DFT results

compound & system & theory & remark & areal number density of film N to electrode Cu contacts [per nm²] & shortest N(film)–Cu(electrode) distance [angstrom] & average length of interfacial contacts between N atoms of the film and Cu atoms of the electrode [angstrom] & areal number density of film Ga to electrode Cu contacts [per nm²] & shortest Ga(film)–Cu(electrode) distance [angstrom] & average length of interfacial contacts between Ga atoms of the film and Cu atoms of the electrode [angstrom] \\
\hline
parallel-plate capacitor of wurtzite-type Ga0.67Sc0.33N(0001) with both Cu(111) plates grounded & 8 cation planes thick, ordered alloy with zigzag chains of the rarer cation, fcc Cu strained to fit the film, abrupt single-domain model, at the interface the polarization points away from & r²SCAN+rVV10 & not checked against measurements & 16.4 & 1.94 & 2.15 & 12.9 & 2.67 & 2.84 \\